Formula	Case	Theory	Remark	Arrhenius activation energy of the defect diffusivity (q = +1, 100–400 °C) [eV]	log10 D_0 (cm²/s), q = +1, 100–400 °C
interstitial H in amorphous InGaZnO4 of low density (4.75 g/cm³)	168-atom sample no. 5	HSE06 + transition-state theory with r²SCAN prefactors	a learned potential made the glass; the activation energy is too high, to judge by measurements	1.52	-1.1